Computed values

rVV10 run on hexagonal ordered W0.25Mo0.75Te2 [#187] finished: mean atomic volume = 26.6 Å³ per atom